Calculated properties

Si(OH)₃–SbH₂ cluster model of Sb-doped silicon with its Si–Sb bond cleaved by HF₂⁻ in aqueous solution, 3 additional explicit water molecules, 1 M etchant, associative mechanism | PBE0-D3(BJ)/SMD//B3LYP-D4 (remark: this method missed its lab check) | relative Gibbs energy of the pre-reactive complex (25 °C, separated reactants as zero) 6.1 kJ/mol | relative Gibbs energy of TS1 (Si-F formation, 25 °C, separated reactants taken as zero) 57.3 kJ/mol | ΔG(INT1, adduct) at 25 °C relative to separated reactants 36.8 kJ/mol | Gibbs free energy of the second intermediate (bond cleaved, new group on the central atom) relative to the separated reactants at 25 °C -8.3 kJ/mol | Gibbs free energy change at 25 °C from the isolated reactants to the third transition state (transfer of hydrogen) 5.1 kJ/mol | Gibbs free energy change from the separated reactants to the product complex at 25 °C -70.7 kJ/mol
hydrolytic cleavage of the titanium–oxygen bond of the TiO₂ model compound Ti(OH)₃-OTi(OH)₃ by H₃O⁺ in aqueous acid, 6 additional explicit water molecules, 1 M etchant, hydrolysis | PBE0-D3(BJ)/SMD//B3LYP-D4 (remark: this method missed its lab check; includes the metal's uptake of water; the metal may hold too few waters; forms with a further bridge, which can be much lower, were left out) | relative Gibbs energy of the pre-reactive complex (25 °C, separated reactants as zero) -15.9 kJ/mol | Gibbs energy of activation Δ‡G from separated reactants (titanium–oxygen bond cleavage, T = 25 °C) 34.5 kJ/mol | Gibbs free energy change from the separated reactants to the product complex at 25 °C 21.0 kJ/mol
combined attack by H₃PO₄(aq) and H₃O⁺(aq) on the SiON model cluster Si(OSiH₃)₃-NHSiH₃ with rupture of the Si–N bond, 1 M pre-complexed etchant, +3 explicit H2O, associative route | ωB97M-V/C-PCM//B3LYP-D4 (remark: this method missed its lab check) | relative Gibbs energy of the pre-reactive complex (25 °C, separated reactants as zero) 37.4 kJ/mol | relative Gibbs energy of TS1 (Si-O formation, 25 °C, separated reactants taken as zero) 37.8 kJ/mol | relative Gibbs energy of the intermediate adduct (25 °C, separated reactants taken as zero) 24.8 kJ/mol | Gibbs energy at 25 °C of the second transition state, where the silicon–nitrogen bond breaks, referenced to infinitely separated reactants 36.5 kJ/mol | Gibbs free energy change from the separated reactants to the product complex at 25 °C -34.9 kJ/mol
water attack on the Si-H bond of the SiH₂(GeH₃)-H cluster (model for SiGe), aided by NH₃, in aqueous solution, 3 additional explicit water molecules, 1 M etchant, associative mechanism | LC-ωPBE-D3(BJ)/SMD//B3LYP-D4 (remark: this method missed its lab check) | relative Gibbs energy of the pre-reactive complex (25 °C, separated reactants as zero) 28.9 kJ/mol | ΔG‡(TS1) vs. separated reactants (Si–O formation + H transfer, 25 °C) 75.5 kJ/mol | relative Gibbs energy of the intermediate adduct (25 °C, separated reactants taken as zero) 67.2 kJ/mol | Gibbs free energy of TS2 (Si–H bond cleavage with H transfer) relative to the separated reactants at 25 °C 94.8 kJ/mol | Gibbs free energy change from the separated reactants to the product complex at 25 °C -31.4 kJ/mol
cleavage of B-O in BF₂-OSi(OH)₃ (cluster model for borosilicate glass) by OH⁻/N(CH₃)₄⁺ in aqueous media, 1 M pre-complexed etchant, +3 explicit H2O, associative route | PBE0-D3(BJ)/SMD//B3LYP-D4 (remark: this method missed its lab check) | relative Gibbs energy of the pre-reactive complex (25 °C, separated reactants as zero) -30.4 kJ/mol | ΔG(INT1, adduct) at 25 °C relative to separated reactants -113.6 kJ/mol | Gibbs free energy of TS2 (3 H transfers) relative to the separated reactants at 25 °C -24.9 kJ/mol | Gibbs free energy of the second intermediate (adduct) relative to the separated reactants at 25 °C -23.8 kJ/mol | free energy of the third transition state (B-O bond breaking) with respect to the isolated reactants at 25 °C -21.0 kJ/mol | Gibbs free energy change from the separated reactants to the product complex at 25 °C -112.1 kJ/mol
the aqueous cleavage of the Si-Si bond of Si(OH)F-Si on an edge of a ten-atom cage cut from silicon and capped with H, as on a (100) face (a cluster model of silicon) by F⁻ with NH4⁺, 3 further explicit waters, etchant at 1 mol/L, its parts already together, associative path | r2SCAN-D4/SMD//B3LYP-D4 (remark: this method missed its lab check) | relative Gibbs energy of the pre-reactive complex (25 °C, separated reactants as zero) 10.3 kJ/mol | ΔG(INT1, adduct) at 25 °C relative to separated reactants 3.7 kJ/mol | Gibbs energy change from the separated reactants to transition state 2 (Si–Si bond scission) at 25 °C 29.9 kJ/mol | Gibbs free energy of the second intermediate (bond cleaved, new group on the central atom) relative to the separated reactants at 25 °C 17.4 kJ/mol | Gibbs free energy change at 25 °C from the isolated reactants to the third transition state (transfer of hydrogen) 10.5 kJ/mol | Gibbs free energy change from the separated reactants to the product complex at 25 °C -71.9 kJ/mol
the aqueous cleavage of the Ge-Si bond of GeH2(OH)-SiH3 (a cluster model of SiGe) by NH2O⁻, 3 further explicit waters, etchant at 1 mol/L, associative path | PBE0-D3(BJ)/SMD//B3LYP-D4 (remark: this method missed its lab check) | relative Gibbs energy of the pre-reactive complex (25 °C, separated reactants as zero) 5.6 kJ/mol | ΔG‡(TS1) vs. separated reactants (Ge–O formation + H transfer, 25 °C) 23.6 kJ/mol | ΔG(INT1, adduct) at 25 °C relative to separated reactants 9.0 kJ/mol | Gibbs energy at 25 °C of the second transition state, where the germanium–silicon bond breaks, referenced to infinitely separated reactants 85.6 kJ/mol | Gibbs free energy of the second intermediate (bond cleaved, new group on the central atom) relative to the separated reactants at 25 °C 71.4 kJ/mol | Gibbs free energy change at 25 °C from the isolated reactants to the third transition state (transfer of hydrogen) 82.0 kJ/mol
aq. H₂O₂ oxidation of GeH₂(SiH₃)-SiH₃ (Ge-Si bond, SiGe cluster model), no additional explicit waters, 1 M etchant, concerted oxidation | DLPNO-CCSD(T)/CBS//B3LYP-D4 plus ωB97M-V/SMD solvation (remark: this method missed its lab check) | relative Gibbs energy of the pre-reactive complex (25 °C, separated reactants as zero) 27.6 kJ/mol | G(TS) − G(separated reactants) at 25 °C for forming Ge-O and Si-O while breaking Ge-Si and O-O 168.4 kJ/mol | Gibbs free energy change from the separated reactants to the product complex at 25 °C -415.8 kJ/mol
cleavage of the Ti-O bond in Ti(OSiH₃)₂(OH)-OSiH₃ (a model cluster for Ti silicate) by aqueous HCl, 3 extra explicit H2O, [preassociated etchant] = 1 M, via initial coordination of the entering group to the metal | LC-ωPBE-D3(BJ)/SMD//B3LYP-D4 (remark: this method missed its lab check; includes the metal's uptake of water; the metal may hold too few waters; forms with a further bridge, which can be much lower, were left out) | relative Gibbs energy of the pre-reactive complex (25 °C, separated reactants as zero) -19.4 kJ/mol | relative Gibbs energy of TS1 (Ti-Cl formation, 25 °C, separated reactants taken as zero) 28.5 kJ/mol | ΔG(INT) relative to isolated reactants (bond unbroken, new metal-bound group other than H₂O, T = 25 °C) 2.4 kJ/mol | Gibbs energy at 25 °C of the second transition state, where the titanium–oxygen bond breaks, referenced to infinitely separated reactants 29.1 kJ/mol | Gibbs free energy change from the separated reactants to the product complex at 25 °C 11.6 kJ/mol
aqueous Si–N cleavage of the Si(NH₂)F₂-N(SiH₃)₂ cluster model of SiN_x with water as the reactant and NH₃ as the promoter, 3 additional explicit water molecules, 1 M etchant, associative mechanism | LC-ωPBE-D3(BJ)/SMD//B3LYP-D4 (remark: this method missed its lab check) | relative Gibbs energy of the pre-reactive complex (25 °C, separated reactants as zero) 30.5 kJ/mol | relative Gibbs energy of TS1 (Si-O formation, 25 °C, separated reactants taken as zero) 35.4 kJ/mol | ΔG(INT1, adduct) at 25 °C relative to separated reactants 27.6 kJ/mol | Gibbs free energy of the second intermediate (adduct) relative to the separated reactants at 25 °C -18.9 kJ/mol | Gibbs free energy change at 25 °C from the isolated reactants to the third transition state (transfer of hydrogen) -13.9 kJ/mol | ΔG(INT3, adduct) vs. separated reactants at 25 °C -18.9 kJ/mol
the aqueous cleavage of the Nb-O bond of NbO(OH)2-ONbO(OH)2 (a cluster model of Nb2O5) by H2O2 (keeping its O-O bond), 3 further explicit waters, etchant at 1 mol/L, a path on which the metal first binds the new group | ωB97M-V/SMD//B3LYP-D4 (remark: this method missed its lab check; includes the metal's uptake of water; the metal may hold too few waters; forms with a further bridge, which can be much lower, were left out) | relative Gibbs energy of the pre-reactive complex (25 °C, separated reactants as zero) -22.1 kJ/mol | G_rel of intermediate 2 after coordination of a new non-water ligand to the metal and before bond cleavage (25 °C, reference: separated reactants) -25.1 kJ/mol | Gibbs free energy change at 25 °C from the isolated reactants to the third transition state (transfer of hydrogen) -21.2 kJ/mol
aqueous-phase hydrolysis of the Ge-Si linkage by water in the Ge(OH)F₂-SiH₃ cluster representing SiGe, model with 3 extra explicit waters, reacting associatively in pure water | r2SCAN-D4/SMD//B3LYP-D4 (remark: this method missed its lab check) | relative Gibbs energy of the pre-reactive complex (25 °C, separated reactants as zero) 9.7 kJ/mol | ΔG‡(TS1) vs. separated reactants (Ge–O formation + H transfer, 25 °C) 41.8 kJ/mol | relative Gibbs energy of the intermediate adduct (25 °C, separated reactants taken as zero) 10.1 kJ/mol | G_rel of transition state 2 (H transfer and Ge–Si bond rupture, 25 °C, zero at the isolated reactants) 162.3 kJ/mol | Gibbs free energy change from the separated reactants to the product complex at 25 °C -5.5 kJ/mol
the aqueous cleavage of the Si-Si bond of Si(OH)3-Si(OH)3 (a cluster model of silicon) by F⁻, 3 further explicit waters, etchant at 1 mol/L, associative path | ωB97M-V/SMD//B3LYP-D4 (remark: this method missed its lab check) | relative Gibbs energy of the pre-reactive complex (25 °C, separated reactants as zero) 2.5 kJ/mol | relative Gibbs energy of TS1 (Si-F formation, 25 °C, separated reactants taken as zero) 24.2 kJ/mol | ΔG(INT1, adduct) at 25 °C relative to separated reactants 18.5 kJ/mol | Gibbs energy change from the separated reactants to transition state 2 (Si–Si bond scission) at 25 °C 61.9 kJ/mol | Gibbs free energy of the second intermediate (bond cleaved, new group on the central atom) relative to the separated reactants at 25 °C 33.5 kJ/mol | Gibbs free energy change from the separated reactants to the product complex at 25 °C -121.6 kJ/mol
combined attack of HF and H₃O⁺ on a GeF₃-OGe(OH)₃ cluster representing GeO₂ with Ge–O bond rupture in aqueous medium, 1 M pre-complexed etchant, +3 explicit H2O, associative route | LC-ωPBE-D3(BJ)/SMD//B3LYP-D4 (remark: this method missed its lab check) | relative Gibbs energy of the pre-reactive complex (25 °C, separated reactants as zero) 29.3 kJ/mol
the aqueous oxidation of the Si-Ge bond of Si(GeH3)3-GeH3 (a cluster model of SiGe) by H2SO5, 3 further explicit waters, etchant at 1 mol/L, its parts already together, one-step oxidation | LC-ωPBE-D3(BJ)/SMD//B3LYP-D4 (remark: this method missed its lab check) | relative Gibbs energy of the pre-reactive complex (25 °C, separated reactants as zero) 30.9 kJ/mol | relative Gibbs energy of the TS referenced to separated reactants (Si-O forms, Ge-O forms, Si-Ge breaks, O-O breaks, 2 H transfers, 25 °C) 160.4 kJ/mol | Gibbs free energy change from the separated reactants to the product complex at 25 °C -393.1 kJ/mol
cleavage of the Si–O bond in the Al silicate model cluster SiF₃-OAl(OH)₂(H₂O) by aqueous HF in the presence of H₃O⁺, 1 M pre-complexed etchant, +3 explicit H2O, associative route | ωB97M-V/C-PCM//B3LYP-D4 (remark: this method missed its lab check; includes the metal's uptake of water; the metal may hold too few waters; forms with a further bridge, which can be much lower, were left out) | relative Gibbs energy of the pre-reactive complex (25 °C, separated reactants as zero) -79.1 kJ/mol | relative Gibbs energy of TS1 (Si-F formation, 25 °C, separated reactants taken as zero) -54.6 kJ/mol | ΔG(INT1, adduct) at 25 °C relative to separated reactants -73.7 kJ/mol | Gibbs free energy of TS2 (2 H transfers) relative to the separated reactants at 25 °C -36.6 kJ/mol | Gibbs free energy of the second intermediate (adduct) relative to the separated reactants at 25 °C -50.1 kJ/mol | free-energy change at 25 °C on going from the isolated reactants to the third transition state (formation of the Si-O bond) -42.7 kJ/mol
aqueous-phase Ge–O bond scission in the cluster model Ge(GeH₃)₃–OGeH₃ of native GeOx, etchant HCl, 1 M pre-complexed etchant, +3 explicit H2O, associative route | r2SCAN-D4/SMD//B3LYP-D4 (remark: this method missed its lab check) | relative Gibbs energy of the pre-reactive complex (25 °C, separated reactants as zero) 7.1 kJ/mol | relative Gibbs energy of the intermediate adduct (25 °C, separated reactants taken as zero) 3.9 kJ/mol | Gibbs free energy change from the separated reactants to the product complex at 25 °C -0.7 kJ/mol
the aqueous cleavage of the Ge-Si bond of Ge(SiH3)(OH)2-SiH3 (a cluster model of SiGe) by OH⁻, 4 further explicit waters, etchant at 1 mol/L, associative path | PBE0-D3(BJ)/SMD//B3LYP-D4 (remark: this method missed its lab check) | relative Gibbs energy of the pre-reactive complex (25 °C, separated reactants as zero) -3.0 kJ/mol | ΔG‡(TS1) vs. separated reactants (Ge–O formation + H transfer, 25 °C) 29.5 kJ/mol | ΔG(INT1, adduct) at 25 °C relative to separated reactants 20.0 kJ/mol | Gibbs energy at 25 °C of the second transition state, where the germanium–silicon bond breaks, referenced to infinitely separated reactants 73.5 kJ/mol | Gibbs free energy of the second intermediate (bond cleaved, new group on the central atom) relative to the separated reactants at 25 °C 64.4 kJ/mol | Gibbs free energy change at 25 °C from the isolated reactants to the third transition state (transfer of hydrogen) 69.4 kJ/mol
NH₂O⁻-induced Si–Si cleavage of SiH₂F-SiH₃ in water (cluster model for Si), 3 additional explicit water molecules, 1 M etchant, associative mechanism | DLPNO-CCSD(T)/CBS//B3LYP-D4 plus ωB97M-V/SMD solvation (remark: this method missed its lab check) | relative Gibbs energy of the pre-reactive complex (25 °C, separated reactants as zero) 24.9 kJ/mol | ΔG(INT1, adduct) at 25 °C relative to separated reactants -18.5 kJ/mol | relative free energy of TS2 at 25 °C (Si-O bond formation, separated reactants taken as zero) 23.8 kJ/mol | Gibbs free energy of the second intermediate (adduct) relative to the separated reactants at 25 °C 14.0 kJ/mol | Gibbs energy of the third transition state relative to the separated reactants, Si-Si breaks, 25 °C 22.6 kJ/mol | free energy of the third intermediate, with the bond cleaved and a new group attached to the centre, with respect to the isolated reactants at 25 °C -21.7 kJ/mol
the aqueous cleavage of the Al-O bond of Al(OH)F(H2O)-OAl(OH)2(H2O) (a cluster model of Al2O3) by H2O2 (keeping its O-O bond), 3 further explicit waters, etchant at 1 mol/L, a path on which the metal first binds the new group | ωB97M-V/C-PCM//B3LYP-D4 (remark: this method missed its lab check; includes the metal's uptake of water; the metal may hold too few waters; forms with a further bridge, which can be much lower, were left out) | relative Gibbs energy of the pre-reactive complex (25 °C, separated reactants as zero) -36.4 kJ/mol
OH⁻-mediated Ge–Si bond scission in the SiGe model cluster GeH₂(SiH₃)-SiH₃ in water, 1 further explicit water, etchant at 1 mol/L, direct path with no adduct | ωB97M-V/C-PCM//B3LYP-D4 (remark: this method missed its lab check; with so few waters the separated reactants lie too high, so the etchant seems too reactive) | relative Gibbs energy of the pre-reactive complex (25 °C, separated reactants as zero) 32.0 kJ/mol | Gibbs free energy of the first transition state (Ge-O bond formation and Ge-Si bond cleavage) relative to the separated reactants at 25 °C 71.3 kJ/mol | G(intermediate) − G(separated reactants) at 25 °C (bond broken, new group on the center) 58.1 kJ/mol | relative free energy of the second transition structure (H transfer) at 25 °C, with the sum of the isolated reactants set to zero 80.3 kJ/mol | Gibbs free energy change from the separated reactants to the product complex at 25 °C 21.0 kJ/mol
the aqueous cleavage of the Si-N bond of SiF3-N(CH3)2 (a cluster model of SiCN) by HF with H3O⁺, 3 further explicit waters, etchant at 1 mol/L, its parts already together, associative path | LC-ωPBE-D3(BJ)/SMD//B3LYP-D4 (remark: this method missed its lab check) | relative Gibbs energy of the pre-reactive complex (25 °C, separated reactants as zero) 29.7 kJ/mol | G_rel of the 1st TS (Si–F formation with 2-fold H transfer, 25 °C, separated reactants as reference) 40.0 kJ/mol | ΔG(INT1, adduct) at 25 °C relative to separated reactants -63.9 kJ/mol | relative free energy of TS2 at 25 °C (Si-O bond formation, separated reactants taken as zero) -41.2 kJ/mol | Gibbs free energy of the second intermediate (adduct) relative to the separated reactants at 25 °C -67.3 kJ/mol | ΔG(TS3, Si–N cleavage + H transfer) vs. separated reactants at 25 °C 6.7 kJ/mol
aqueous Si(OSiH₃)F₂-OSiH₃ + F⁻ reaction (Si–O cleavage, SiO₂ cluster model), 2 additional explicit water molecules, 1 M etchant, associative mechanism | ωB97M-V/C-PCM//B3LYP-D4 (remark: this method missed its lab check) | relative Gibbs energy of the pre-reactive complex (25 °C, separated reactants as zero) 31.2 kJ/mol | ΔG(INT1, adduct) at 25 °C relative to separated reactants -26.4 kJ/mol | relative free energy of TS2 at 25 °C (Si-O bond formation, separated reactants taken as zero) -1.4 kJ/mol | Gibbs free energy of the second intermediate (adduct) relative to the separated reactants at 25 °C -3.0 kJ/mol | Gibbs free energy change at 25 °C from the separated reactants to the third transition state (2 H transfers) 35.8 kJ/mol | ΔG(INT3, adduct) vs. separated reactants at 25 °C 17.8 kJ/mol
the aqueous oxidation of the Cd-S bond of Cd(OH)(H2O)2-SH (a cluster model of CdS) by Br2, 3 further explicit waters, etchant at 1 mol/L, multistep oxidation | ωB97M-V/C-PCM//B3LYP-D4 (remark: this method missed its lab check; includes the metal's uptake of water; the metal may hold too few waters) | relative Gibbs energy of the pre-reactive complex (25 °C, separated reactants as zero) -6.3 kJ/mol | ΔG(INT1) relative to the separated reactants, bond intact and no new ligand but water on the metal, 25 °C -50.1 kJ/mol | TS2 free energy relative to the sum of the isolated reactants (Br-Br breaking, transfer of 2 H, T = 25 °C) -42.6 kJ/mol | free energy of the second intermediate with respect to the isolated reactants (bond unbroken, oxidant already split, no added non-aqua ligand on the metal), 25 °C -174.1 kJ/mol | free-energy change at 25 °C on going from the isolated reactants to the third transition state (formation of the Cd-Br bond) -160.9 kJ/mol | Gibbs energy of the third intermediate relative to the separated reactants (with the bond whole and a new group other than water on the metal after the oxidant has split, 25 °C) -187.3 kJ/mol
aqueous-phase Si–N bond breaking by H₃PO₄ in silicon nitride modeled by the SiF₃-NHSiF₃ cluster, 3 additional explicit water molecules, 1 M etchant, associative mechanism | ωB97M-V/C-PCM//B3LYP-D4 (remark: this method missed its lab check) | relative Gibbs energy of the pre-reactive complex (25 °C, separated reactants as zero) 32.8 kJ/mol | G_rel of the 1st TS (Si–O formation with 2-fold H transfer, 25 °C, separated reactants as reference) 39.1 kJ/mol | ΔG(INT1, adduct) at 25 °C relative to separated reactants -13.5 kJ/mol | relative free energy of TS2 at 25 °C (Si-O bond formation, separated reactants taken as zero) 16.9 kJ/mol | Gibbs free energy of the second intermediate (adduct) relative to the separated reactants at 25 °C 9.9 kJ/mol | Gibbs free energy change at 25 °C from the isolated reactants to the third transition state (transfer of hydrogen) 31.5 kJ/mol
Si-O bond rupture in Si(OH)₂F-OH induced by OH⁻ in aqueous solution, 3 additional explicit water molecules, 1 M etchant, associative mechanism | ωB97M-V/C-PCM//B3LYP-D4 (remark: this method missed its lab check) | relative Gibbs energy of the pre-reactive complex (25 °C, separated reactants as zero) -31.1 kJ/mol | relative Gibbs energy of TS1 (Si-O formation, 25 °C, separated reactants taken as zero) 15.3 kJ/mol | relative Gibbs energy of the intermediate adduct (25 °C, separated reactants taken as zero) -25.7 kJ/mol | relative Gibbs energy of TS2 at 25 °C (Si-O cleavage and 2 H transfers, separated reactants set to zero) 17.5 kJ/mol | Gibbs free energy change from the separated reactants to the product complex at 25 °C -30.8 kJ/mol
the aqueous cleavage of the Si-C bond of Si(OH)3-CH3 (a cluster model of a low-k organosilicate) by F⁻, 6 further explicit waters, etchant at 1 mol/L, associative path | LC-ωPBE-D3(BJ)/SMD//B3LYP-D4 (remark: this method missed its lab check) | relative Gibbs energy of the pre-reactive complex (25 °C, separated reactants as zero) 11.0 kJ/mol | relative Gibbs energy of TS1 (Si-F formation, 25 °C, separated reactants taken as zero) 54.6 kJ/mol | relative Gibbs energy of the intermediate adduct (25 °C, separated reactants taken as zero) 50.6 kJ/mol | free energy of the second transition state (Si–C bond breaking and hydrogen transfer) relative to the isolated reactants at 25 °C 164.1 kJ/mol | Gibbs free energy change from the separated reactants to the product complex at 25 °C -71.1 kJ/mol
the aqueous cleavage of the Si-N bond of Si(OH)3-N(CH3)SiH3 (a cluster model of SiCN) by HF2⁻, 3 further explicit waters, etchant at 1 mol/L, associative path | r2SCAN-D4/SMD//B3LYP-D4 (remark: this method missed its lab check) | relative Gibbs energy of the pre-reactive complex (25 °C, separated reactants as zero) -1.4 kJ/mol | relative Gibbs energy of TS1 (Si-F formation, 25 °C, separated reactants taken as zero) 43.0 kJ/mol | relative Gibbs energy of the intermediate adduct (25 °C, separated reactants taken as zero) -14.1 kJ/mol | Gibbs energy at 25 °C of the second transition state, where the silicon–nitrogen bond breaks, referenced to infinitely separated reactants -13.0 kJ/mol | Gibbs free energy change from the separated reactants to the product complex at 25 °C -52.4 kJ/mol
the aqueous cleavage of the Si-H bond of Si(SiH3)3-H (a cluster model of silicon) by HF2⁻, 1 further explicit water, etchant at 1 mol/L, associative path | DLPNO-CCSD(T)/CBS//B3LYP-D4 plus ωB97M-V/SMD solvation (remark: this method missed its lab check; with so few waters the separated reactants lie too high, so the etchant seems too reactive) | relative Gibbs energy of the pre-reactive complex (25 °C, separated reactants as zero) 35.6 kJ/mol | relative Gibbs energy of TS1 (Si-F formation, 25 °C, separated reactants taken as zero) 78.5 kJ/mol | relative Gibbs energy of the intermediate adduct (25 °C, separated reactants taken as zero) 73.1 kJ/mol | Gibbs free energy change from the separated reactants to the product complex at 25 °C -26.2 kJ/mol
Si-Si bond of Si(OH)-Si at a corner of an H-terminated ten-atom silicon cluster (a (111) surface model), oxidized by H₂O₂ in the presence of NH₃ in water, 1 mol dm⁻³ preassociated etchant, 3 further water molecules treated explicitly, oxidation in more than one elementary step | r2SCAN-D4/SMD//B3LYP-D4 (remark: this method missed its lab check) | relative Gibbs energy of the pre-reactive complex (25 °C, separated reactants as zero) 4.5 kJ/mol | relative Gibbs energy of TS1 (Si-O formation, 25 °C, separated reactants taken as zero) 39.9 kJ/mol | ΔG(INT1, adduct) at 25 °C relative to separated reactants 26.5 kJ/mol | Gibbs free energy of the second intermediate (bond cleaved, new group on the central atom) relative to the separated reactants at 25 °C 65.2 kJ/mol | Gibbs free energy change from the separated reactants to the product complex at 25 °C -481.5 kJ/mol
silicon nitride wet-etch step in which aqueous F⁻ with NH₄⁺ breaks the Si-N bond of the model cluster Si(NHSiH₃)(OH)₂-NHSiH₃, 1 M pre-complexed etchant, +3 explicit H2O, associative route | r2SCAN-D4/SMD//B3LYP-D4 (remark: this method missed its lab check) | relative Gibbs energy of the pre-reactive complex (25 °C, separated reactants as zero) 11.5 kJ/mol | relative Gibbs energy of TS1 (Si-F formation, 25 °C, separated reactants taken as zero) 40.4 kJ/mol | ΔG(INT1, adduct) at 25 °C relative to separated reactants 23.8 kJ/mol | relative free energy of the second transition structure (H transfer) at 25 °C, with the sum of the isolated reactants set to zero 31.5 kJ/mol | Gibbs free energy of the second intermediate (adduct) relative to the separated reactants at 25 °C 17.5 kJ/mol | free energy of the third transition state (Si-N bond breaking) with respect to the isolated reactants at 25 °C 20.8 kJ/mol
H₂O₂ oxidation of the Si–H bond of the Si model cluster SiH(SiH₃)(OH)–H in water, 3 more waters included explicitly, 1 mol dm⁻³ etchant, oxidation proceeds stepwise | r2SCAN-D4/SMD//B3LYP-D4 (remark: this method missed its lab check) | relative Gibbs energy of the pre-reactive complex (25 °C, separated reactants as zero) 17.8 kJ/mol | relative Gibbs energy of the intermediate adduct (25 °C, separated reactants taken as zero) 57.4 kJ/mol | second transition-state free energy at 25 °C for oxygen–hydrogen bond formation with hydrogen transfer and cleavage of the Si–H and O–O bonds, referenced to infinitely separated reactants 68.6 kJ/mol | Gibbs free energy change from the separated reactants to the product complex at 25 °C -429.4 kJ/mol